Li7AgO4 (space group P-43m, cubic) by MACE-MPA-0 (machine-learned potential) -> average volume per atom 9.7 Å3/atom
Ge5C (space group Imm2, orthorhombic) by MACE-MPA-0 (machine-learned potential) -> average volume per atom 18.7 Å3/atom